Calculated properties

Within PET-OMat-S (machine-learned potential), potassium tetrabromoplatinate(II) (K2PtBr4) (P4/mmm) ((001) plane strained biaxially by +1.6%) is found to have a volume of 37 Å³ per atom.

Within DFT (PBEsol), Mo3O (P-31c) is found to have a density of states within about 0.4 eV of the Fermi level of 0.797 states/eV per atom.

ordered Ge0.5Si0.5O2 (P21) ((001) plane strained biaxially by -0.75%) was studied in DFT (PBE), where its electron effective mass equals 0.59 electron masses.

cubic CsPbBr3 (Pm-3m) (+4.5% shear strain between [110] and [001]) was studied in DFT (PBEsol) (remark: without LO-TO splitting), where its highest zone-center phonon equals 95 cm⁻¹.